Q: What does DFT (r2SCAN) give for YMg2Zn in Cmcm?
A: The reflectance at a wavelength of 450 nm is 65 %, the reflectance at a wavelength of 550 nm is 77 %, the reflectance at a wavelength of 633 nm is 73 % and the reflectance at a wavelength of 650 nm is 73 %.

Task: estimate the DFT (r2SCAN) result for Li2Pd5Sn in I4/mmm, #139.
Answer: reflectance at a wavelength of 450 nm 53 %, reflectance at a wavelength of 550 nm 55 %, reflectance at a wavelength of 633 nm 55 % and reflectance at a wavelength of 650 nm 56 %

Task: estimate the r²SCAN+rVV10 result for Ca4SnBi2 in C2/m, #12.
Answer: reflectance at a wavelength of 450 nm 45 %, reflectance at a wavelength of 550 nm 43 %, reflectance at a wavelength of 633 nm 47 % and reflectance at a wavelength of 650 nm 48 %

Task: estimate the r²SCAN+rVV10 result for Cs2TlAg2Br7 in I4/mmm.
Answer: reflectance at a wavelength of 450 nm 4 %, reflectance at a wavelength of 550 nm 2 %, reflectance at a wavelength of 633 nm 19 % and reflectance at a wavelength of 650 nm 24 %